1. 4H-SiC, silicon interstitial, 4H polytype, charge 0, Cs symmetry, local vibrational mode: the 2nd highest of 4 found about its light atoms, mainly a stretch of Si-Si, in a phonon gap: r²SCAN (remark: its lab check passed, but had no case like this; further local modes may be missing) ²⁸Si→³⁰Si isotope shift of the harmonic frequency for the defect's Si atom -3.2 1/cm, isotope shift of the harmonic wavenumber (³⁰Si in place of ²⁸Si at a Si 2.14 Å from the defect's Si) -5.1 cm-1
2. diamond cubic Si in Fd-3m, C on Si's site next to interstitial F, charge -1, Cs but nearly C2v symmetry, local vibrational mode: the 2nd highest of 3: r²SCAN ¹²C→¹³C isotope shift of the harmonic frequency for the defect's C atom -20.2 1/cm